Compound; Symmetry; Case; experiment; Method; Remark; Result
Fe4NiGa2; R-3m; -; -; PBEsol; -; formation enthalpy -0.20 eV/atom
Co3CuAl2; P3m1; at 4.5 GPa; -; PBEsol; -; "density of states N(E) averaged over approximately EF ± 0.2 eV 0.959 states/eV per atom; electron spin polarization in an energy window around EF -46.98 %; largest single-site spin moment (m_max) 1.315 μ_B"
21R-carborundum; R3m; [1-100]–[11-20] shear strain: +4.5%; unstrained SiC (α, wurtzite, P63mc): electron mass = 0.6 m_e; r2SCAN; -; electron band mass 0.43 m_e
ZrCdAl2; P4/mmm; on the lattice of ZrGaAl2; -; vdW-DF2; -; calculated bandgap energy 0.00 eV
Sc2TiN3; Cmmm; -; -; TM; doubtful: it includes the strain energy of another functional's geometry; energy per atom referenced to the I4/mmm atomic arrangement 4.915 meV/atom
Ti4AlSiC2; P-6m2; -; -; PET-OMat-S (machine-learned potential); -; K0 148 GPa
PbCdSe2; Pmc21; -; -; r2SCAN; -; formation enthalpy -0.61 eV/atom
AuSn2Te3; Immm; -; -; r2SCAN; -; "ρ_calc 7.895 g/cm3; average nearest-neighbor distance 3.014 angstrom; cell parameter a 4.357 angstrom; unit cell dimension b 6.150 angstrom; c-axis lattice parameter 12.83 angstrom; average nearest-neighbor distance at the 6-coordinate Au site 2.990 angstrom"
ordered Mg0.25Zn0.75Ni; P4/mmm; -; -; r2SCAN; -; "density of states N(E) averaged over approximately EF ± 0.2 eV 0.268 states/eV per atom; isotropic shear modulus μ (Hill approximation) 66.95 GPa; Hill Young's modulus EH 174.4 GPa; C11 230.4 GPa; C12 81.41 GPa; C13 132.6 GPa"
W2CoAg; Pmm2; at 2 GPa; -; MACE-MPA-0 (machine-learned potential); -; volume 14.7 Å3/atom
Al2AsBi; I-42d; -; -; MACE-MPA-0 (machine-learned potential); -; volume 27.8 Å3/atom
Ti2Si; I4/mcm; -; -; HSE06; -; K0 158 GPa
NpRh2Si2; I4/mmm; -; -; LDA; -; net spin moment 0.75 μ_B/atom
xenon (Xe); P63/mmc; at 4.5 GPa; -; HSEsol; -; electron band mass 0.29 m_e
SnGeTe3; P-31m; -2% biaxial strain parallel to (0001); -; r²SCAN+rVV10; -; volume 31.2 Å3/atom
K3InF6; I4/m; -; -; r2SCAN; -; electron band mass 0.60 m_e